{"compound": "Hf2O", "space_group": "No. 136", "method": "r2SCAN+D3(BJ)-ATM", "theoretical E_gap [eV]": 0.00}
{"compound": "Ba2AuO2I", "space_group": "No. 166", "system": "(11-20) facet, 4.3 Å thick", "method": "DFT-PBEsol", "theoretical E_gap [eV]": 2.29}
{"compound": "Co2AlSi2", "space_group": "No. 12", "method": "PBEsol+DMFT", "theoretical E_gap [eV]": 0.00}
{"compound": "HgS", "space_group": "No. 136", "system": "(100) facet, 14.3 Å thick", "expt.": "bulk HgS (α (trigonal)): band gap = 2.0 eV", "method": "DFT (LDA)", "theoretical E_gap [eV]": 0.20}